Simulation summary

a fit to the RPA's screening (on r2SCAN's bands) predicts that MgCdTe2 [#115] has a range-separation parameter μ of 1.11 Å⁻¹.
r2SCAN+rVV10 gives a (100) slab of Ca2LaZn [#139] a work function Φ of 2.92 eV.